Relaxed structures from a DFT study of N on O's site next to a vacancy of O in ZrSiO4 (I41/amd)

They can include metastable forms, forms that only their symmetry keeps from distorting, and reference structures, such as a clean host or a free molecule. Many lattices were held, and may come from another functional. Learned potentials proposed many of the starting structures, and made any amorphous part.

A supercell with the defect (1 N, 118 O, 30 Si and 30 Zr atoms, net moment 1 μB), relaxed in HSE06:
179
Lattice="-9.9342 3.3114 -8.982 3.3114 9.9342 8.982 9.9342 -3.3114 -8.982" pbc="T T T"
O -0.005 0.438 -16.8
Si -0.005 1.657 -15.725
O 1.214 1.66 -14.652
O -1.22 1.659 -14.645
Zr -3.313 1.658 -14.221
O 3.311 -0.421 -13.82
O -0.008 3.754 -13.146
Zr -0.002 1.658 -12.732
O -4.527 1.653 -12.299
O -2.094 1.651 -12.308
O 2.093 1.7 -12.338
O 2.091 4.971 -11.652
Si 3.312 1.716 -11.267
Zr 6.624 -1.661 -11.231
Si -3.309 1.647 -11.228
Zr 0.005 4.966 -11.229
O 0.011 0.438 -10.814
O -6.621 2.874 -10.802
O -0.007 2.872 -10.815
O 3.312 0.476 -10.231
O -3.307 2.865 -10.152
O 3.311 2.899 -10.166
O 3.305 7.06 -10.139
Zr -3.309 4.944 -9.75
Si -0.001 1.655 -9.736
Si 6.623 1.657 -9.738
Zr 3.313 4.957 -9.712
O 5.413 -1.718 -9.337
O 7.839 -1.645 -9.309
O -5.399 4.972 -9.315
O -1.222 4.967 -9.31
O 1.212 4.971 -9.313
O 5.412 4.969 -9.31
O -1.219 1.65 -8.658
O 1.212 1.662 -8.657
O 5.411 1.665 -8.659
O 1.211 8.276 -8.645
Si 6.612 -1.659 -8.239
Zr -3.306 1.641 -8.231
Zr 3.312 1.574 -8.243
Si -6.621 4.973 -8.242
Si -0.002 4.967 -8.234
Zr 3.313 8.273 -8.232
N 3.309 -0.513 -7.914
O -3.306 3.738 -7.825
O 3.318 3.745 -7.811
O -3.307 6.163 -7.817
O 3.318 6.183 -7.801
O 6.609 -0.441 -7.161
O -6.622 3.756 -7.166
O -0.001 3.751 -7.155
O -6.616 6.192 -7.164
O -0.006 6.186 -7.156
O 6.625 3.753 -7.146
O 6.624 6.185 -7.15
Zr 0.013 1.651 -6.744
Zr 6.61 1.659 -6.744
Si -3.306 4.938 -6.736
Si 3.319 4.954 -6.733
Zr 0.013 8.281 -6.733
O -2.09 1.65 -6.322
O 2.09 1.65 -6.308
O -4.524 1.657 -6.317
O 4.535 1.65 -6.308
O 8.709 1.658 -6.32
O -4.517 8.315 -6.342
O -2.108 8.313 -6.342
O 2.096 8.278 -6.318
O 4.529 8.282 -6.318
O -4.526 4.959 -5.672
O -2.089 4.96 -5.664
O 2.099 4.965 -5.653
O 4.531 4.965 -5.64
O 8.712 4.967 -5.642
Zr -6.625 4.98 -5.26
Si -3.305 1.655 -5.241
Si 3.313 1.652 -5.24
Si 9.923 1.66 -5.24
Zr 0.009 4.962 -5.241
Zr 6.62 4.98 -5.221
Si -3.312 8.297 -5.241
Si 3.313 8.28 -5.24
O -0.004 0.436 -4.82
O 6.624 0.444 -4.823
O 0.001 2.872 -4.822
O 6.622 2.889 -4.805
O -6.614 7.079 -4.835
O -0.009 7.063 -4.825
O 6.622 7.077 -4.831
O -0.001 9.493 -4.821
O 3.311 0.433 -4.16
O -3.3 2.877 -4.169
O 3.317 2.869 -4.156
O 9.922 2.876 -4.158
O -3.309 7.063 -4.186
O 3.307 7.064 -4.161
O 3.305 9.5 -4.168
O -3.312 9.492 -4.146
Zr -3.308 4.968 -3.75
Si 6.623 8.298 -3.759
Si 0 1.655 -3.744
Si 6.623 1.66 -3.745
Zr 3.313 4.968 -3.736
Zr 9.931 4.97 -3.732
Si -6.622 8.286 -3.741
Si -0.003 8.277 -3.741
O -5.403 5.01 -3.356
O -1.215 4.969 -3.327
O 1.218 4.967 -3.325
O 5.409 5.024 -3.279
O 7.835 5.025 -3.28
O -1.215 1.656 -2.663
O 1.217 1.653 -2.666
O 5.409 1.651 -2.662
O 7.837 1.654 -2.661
O -5.403 8.283 -2.666
O -1.22 8.276 -2.663
O 1.214 8.275 -2.664
O 5.397 8.3 -2.694
O 7.848 8.3 -2.694
Zr 3.308 1.655 -2.25
Si 0.001 4.967 -2.247
Si 6.622 5.025 -2.193
Zr -3.314 8.276 -2.241
Zr 3.308 8.273 -2.25
O 3.316 3.749 -1.822
O 9.925 3.748 -1.82
O -3.322 3.75 -1.833
O -3.307 6.183 -1.838
O 3.292 6.179 -1.828
O 9.95 6.179 -1.826
O -3.31 10.373 -1.819
O 0.001 3.75 -1.17
O 6.622 3.762 -1.156
O 0.002 6.183 -1.166
O 0.002 10.367 -1.165
O 6.621 6.206 -1.038
Zr -0.004 1.655 -0.75
Zr 6.622 8.389 -0.784
Si 3.31 4.968 -0.746
Si 9.932 4.967 -0.745
Zr -0.001 8.274 -0.745
Si -3.309 11.591 -0.744
O 4.517 8.216 -0.355
O 2.096 1.661 -0.335
O -2.094 8.275 -0.326
O 2.089 8.287 -0.325
O -2.093 4.967 0.322
O 2.095 4.968 0.335
O 4.532 4.973 0.333
O 8.71 4.972 0.335
O -4.527 11.591 0.333
O -2.092 11.59 0.332
Zr -0.007 4.966 0.747
Si 3.318 8.275 0.743
Zr 6.621 4.868 0.757
Si -3.31 8.278 0.755
O -0.002 2.874 1.163
O -0.007 7.059 1.173
O -0.01 9.49 1.175
O 3.313 7.062 1.828
O 9.928 7.061 1.828
O 3.321 9.491 1.822
Zr 3.295 4.978 2.249
Zr -3.309 11.594 2.241
Si -0.008 8.274 2.254
Si 6.62 8.309 2.271
O 1.209 4.972 2.666
O 1.212 8.276 3.327
O 5.401 8.244 3.357
O 7.839 8.244 3.355
Zr 3.307 8.281 3.747
O 3.309 6.19 4.161
O 0.007 10.374 4.822
Zr 6.619 8.273 5.257
O 2.09 8.274 5.662
O 4.524 8.278 5.671
Si 3.305 8.275 6.744
O 3.304 9.494 7.819
